formula	symmetry	case	theory	calculated band gap [eV]
YI3	P-31m	on the lattice of BiI3	DFT-HSE06	3.63